First-principles data

formula & space group & case & functional & remark & a_iso(²⁷Al) [MHz] & ²⁷Al anisotropic hyperfine constant b (A∥ = a + 2b) [MHz] \\
\hline
alpha-Al2O3 & R-3c & Tc_{Al} center, charge +1, spin 3/2, about C3 symmetry, nucleus: Al with 6 O at 1.85 to 1.97 Å, 3.3 Å from the atom with the most spin, mean of 3 alike & PBEsol on HSE06 geometries & the isotropic part lacks core polarization & 5.61 & 0.83 \\
AlN & - & Be_{Al} center, charge 0, spin 1/2, about C3v symmetry, nucleus: Al with 4 N at 1.89 to 1.90 Å, 2.83 Å from the atom with the most spin & DD-PBE0 on HSE06 geometries & the isotropic part lacks core polarization & 6.26 & 0.39 \\